{"formula": "isolated Zn⁰–Cs⁰ atom pair", "case": "for the lowest-energy unrestricted determinant found", "xc": "scalar-relativistic r2SCAN", "expectation value of S² (0.3 Å apart)": 0.75, "expectation value of S² (0.35 Å apart)": 0.75, "expectation value of S² (0.4 Å apart)": 0.75, "expectation value of S² (0.45 Å apart)": 8.76, "expectation value of S² (0.5 Å apart)": 3.75, "expectation value of S² (0.6 Å apart)": 3.76}
{"formula": "isolated Mo⁰–Cs⁰ atom pair", "case": "for the lowest-energy unrestricted determinant found", "xc": "scalar-relativistic r2SCAN", "expectation value of S² (1.4 Å apart)": 3.76, "expectation value of S² (1.5 Å apart)": 3.76, "expectation value of S² (1.6 Å apart)": 3.76, "expectation value of S² (1.8 Å apart)": 3.77, "expectation value of S² (2 Å apart)": 3.78, "expectation value of S² (2.2 Å apart)": 8.81}
{"formula": "isolated F⁰–Co⁰ atom pair", "case": "for the lowest-energy unrestricted determinant found", "xc": "scalar-relativistic r2SCAN", "expectation value of S² (0.125 Å apart)": 0.00, "expectation value of S² (0.15 Å apart)": 2.01, "expectation value of S² (0.2 Å apart)": 2.01, "expectation value of S² (0.25 Å apart)": 0.00, "expectation value of S² (0.3 Å apart)": 0.00, "expectation value of S² (0.35 Å apart)": 2.04}
{"formula": "isolated Si⁰–Tc⁰ atom pair", "case": "for the lowest-energy unrestricted determinant found", "xc": "scalar-relativistic r2SCAN", "expectation value of S² (1.1 Å apart)": 0.76, "expectation value of S² (1.2 Å apart)": 0.79, "expectation value of S² (1.3 Å apart)": 0.77, "expectation value of S² (1.4 Å apart)": 0.94, "expectation value of S² (1.5 Å apart)": 3.78, "expectation value of S² (1.6 Å apart)": 3.79}